When O at the (10-11)[1-210] symmetric tilt grain boundary in hcp Ru (substituting for Ru 2.7 Å from the boundary plane, one solute atom per 0.66 nm²) is calculated with r2SCAN meta-GGA (remark: this method missed its lab check), the segregation energy from an interstitial site in bulk Ru (negative if bound) is -0.23 eV.

We ran DFT (PBEsol) on C segregated to the coincidence interface between Ru(0001) and N-terminated TaN(0001) in the WC structure (solute coverage 1 atom per 1.01 nm², 16:13 coincidence cell, 13.9° rotation, TaN strained 2.2% and 2.2%) (remark: not checked against measurements; an idealized interface, with no sites tried inside the TaN) and found that its segregation energy from an interstitial site in bulk Ru (negative if bound) (most stable site) is -0.60 eV.